Calculated properties

Within DFT-PBEsol, monoclinic Nb2W5 [C2/m, No. 12] (-1% uniaxial strain along [100]) is found to have an average volume per atom of 16.0 Å³/atom. Within MACE-MPA-0 (machine-learned potential), tetragonal Al2LaO6Y [I-42m, No. 121] (+1.6% biaxial strain in the (001) plane) is found to have an average volume per atom of 11.0 Å³/atom.